Ag3Sr (Pnma) | DFT-r2SCAN | enthalpy of formation -0.20 eV atom⁻¹